r²SCAN+rVV10 run on one Pb atom on free-standing monolayer 1H-MoTe2 with O in place of one Te of the upper face, where it lands from above (remark: this method missed its lab check) finished: out-of-plane position relative to the sheet centre plane = 3.17 angstrom
rev-vdW-DF2//r²SCAN+rVV10 run on bare GaP(110), etch step *GaCl + HCl(g) → *GaCl-Cl + H (on 1 P), where Cl is shared with Ga (HCl splitting its H-Cl bond; once the site has reacted with 1 HCl), 1.25 nm² cell (remark: not checked against measurements; a higher saddle may lie on the way; the saddle covers only a later part of the step; the saddle covers only part of the step) finished: barrier height for the reverse reaction = 0.04 eV
LAK on r²SCAN geometries run on amorphous indium zinc oxide with an atomic In:Zn ratio of 1:2, metal with a share of the trapped electrons at an O vacancy holding one H (charge -1; with two electrons trapped on metals) (remark: such values missed their lab check; a learned potential made the glass; most sites may ionize in a larger cell; some sites include a lasting rearrangement of the glass; most sites are probably less stable than at charge +1) finished: magnitude of the ⁶⁷Zn quadrupole coupling constant C_Q, averaged over 19 sites where the metal is Zn = 22.5 MHz, minimum absolute nuclear quadrupole coupling constant C_Q of zinc-67 among 19 sites where that atom is zinc = 7.0 MHz, 19-site maximum of the magnitude of C_Q = eQV_zz/h for Zn-67 where the atom in question is Zn = 47.0 MHz, standard deviation (1σ) of the magnitude of the ⁶⁷Zn quadrupolar coupling constant C_Q over 19 Zn sites = 12.6 MHz, site-averaged ⁶⁷Zn quadrupolar coupling magnitude abs(C_Q) over 4 sites bonded to 2 O = 43.4 MHz, site-averaged ⁶⁷Zn quadrupolar coupling magnitude abs(C_Q) over 15 sites bonded to 3 O = 16.9 MHz
harmonic transition-state theory on RPBE//rev-vdW-DF2 run on MoO2Cl2* → MoO2Cl* + Cl* on Mo(110) precovered with 14.3 Al/nm², simulation cell of 1.12 nm² in the surface plane (remark: may be too fast, as any rise to the separated fragments isn't counted) finished: reactive sticking coefficient at 300 °C (log10) = 0.0
HSE06 ΔSCF on r²SCAN+rVV10 geometries run on α-cristobalite SiO2(101) with 4.9 Q³ silanols/nm², N atom (in C8H21N2Sn; bonded to 2 C and Sn; accepting an H bond from O; one of 2 alike) of the adsorbed product of the step O-H* + Sn(tBu)(NMe2)3 → O-Sn(tBu)(NMe2)2* + HNMe2, areal coverage of 0.61 per square nanometer (remark: its lab check passed, but had no case like this; the product may have lower forms) finished: binding energy E_b of the nitrogen 1s level with respect to the vacuum level of the surface without adsorbates (calibrated to one measured line) = 404.24 eV
B3LYP-D4/C-PCM run on the aqueous cleavage of the Si-Ge bond of Si(GeH3)(OH)2-GeH3 (a cluster model of SiGe) by OH⁻, 1 further explicit water, etchant at 1 mol/L, associative path (remark: this method missed its lab check; with so few waters the barrier may be far off; ωB97M-V's barriers for Ge and SiGe are far above those from measured etch rates) finished: Gibbs free energy at 25 °C of the upper point relative to the lower point (points taken from the ωB97M-V barrier) = 61.1 kJ/mol
PBEsol + Kubo-Greenwood run on cubic RuAl (ruthenium aluminide) (Pm-3m), randomly distributed Sb_Al substitutional defects, c = 6.1/100 per lattice site, or 12% relative to Al sites only, static ions, directional average (remark: the extrapolation to zero broadening is over 20% unsure) finished: ρ_0 = 3.1 μΩ cm, residual resistivity per unit defect concentration = 0.51 μΩ cm per % of sites
ωB97M-V/SMD//B3LYP-D4 with no outer waters run on the aqueous conversion of [Pb(C2H3O2)2(H2O)] (roughly square pyramidal, singlet, ligand bound by 4 carboxyl O) to [Pb(C2H3O2)2] (pyramidal, with the ion at the apex, singlet, ligand bound by 4 carboxyl O), balanced by liquid water; ligand, in any protonation state: acetate (remark: not checked against measurements) finished: standard free energy change ΔG° at 25 °C = 1.3 kJ/mol